## In$_{7}$P$_{5}$Sb$_{2}$ (R3m), neutral V$_{\mathrm{P}}$ (site 5 of 5), 42-atom supercell, elemental reference states
MACE-MPA-0 (machine-learned potential) results
formation energy: 1.37 eV

## ordered Hf$_{0.5}$Ti$_{0.5}$Ni(010) slab (P2$_{1}$/m), 7.9 Å thick film
DFT-HSE06 results
calculated electronic band gap: 0.00 eV

## RhAs, slab cut parallel to the (100) plane, thickness ~11 Å, Sb replacing the outermost As atoms
DFT-HSE06 results
E$_{vac}$ − E$_{F}$: 4.63 eV

## Pd3AuCu (C2/c)
EAM (force field) results
G$_{Hill}$: 42.86 GPa
aggregate Young's modulus Y (VRH): 118.7 GPa
VRH Poisson's ratio: 0.385
v$_{L}$ (polycrystal): 4.178 km/s
v$_{t}$ (polycrystal): 1.807 km/s
Debye temperature from elastic constants: 248.2 K

## HgCs$_{4}$P$_{2}$(11$\bar{2}$0) slab (R$\bar{3}$m), 9.2 Å thick film
DFT-PBEsol results
surface energy σ: 0.24 J m-2

## Nb4AlC2P (P-6m2), Hg substituting for Al, 1 in 4
DFT (LDA) results
density of states within about 0.4 eV of the Fermi energy: 0.397 states/eV per atom

## Nb$_{3}$AsSe$_{3}$ (P6$_{3}$/m), Pb$_{\mathrm{As}}$, site fraction 1/4
DFT-PBEsol results
ΔE$_{sub}$: 2.90 eV

## Mg3Sc4Ru (P4/mmm)
DFT-PBEsol results
average volume per atom: 21.2 Å3/atom

## Sr3CoIrO6 (R-3c), Rh substituting for Ir, 1 in 4
HSE12 results
cell spin magnetic moment: 16 μ_B
maximum atom-resolved spin moment: 3.115 μ_B

## Ir$_{3}$Ti$_{4}$ (P$\bar{1}$)
DFT-r2SCAN results
average volume per atom: 14.9 Å3/atom

## RuZr$_{5}$ (P4/mmm)
PET-OMAD-S (machine-learned potential) results
average volume per atom: 20.3 Å3/atom

## Al$_{6}$CuNi$_{3}$Pt$_{2}$ (Cm), Au$_{\mathrm{Pt}}$ (next to 8 Al, 1 Cu, 4 Ni and 1 Pt), site fraction 1/6
SevenNet-0 (machine-learned potential) results
ΔE$_{sub}$: 1.37 eV

## Ga$_{2}$In$_{2}$AsSb$_{3}$ (P3m1)
DFT-PBEsol results
lowest optical phonon frequency at Γ (imaginary shown as negative): 26.33 cm-1

## SnVO$_{4}$(110) slab (I4$_{1}$md), 9.2 Å thick film
DFT-PBEsol results
remark: doubtful
E$_{vac}$ − E$_{F}$: 5.63 eV

## AuAg$_{3}$Y$_{6}$La$_{2}$ (I4mm)
SOGGA results
calculated electronic band gap: 0.00 eV

## TaNbCo3Al3 (P4mm), Au substituting for Co (next to 4 Al, 4 Co and 4 Ta), 1 in 12
SOGGA results
density of states within about 0.4 eV of the Fermi energy: 0.827 states/eV per atom
spin polarization around the Fermi energy: -1.80 %
cell spin magnetic moment: 5.959 μ_B
maximum atom-resolved spin moment: 0.793 μ_B